First-principles data

## Cu2ZrF8 (space group I422, No. 97)
EV93 results
largest atomic spin magnetic moment: 0.738 μ_B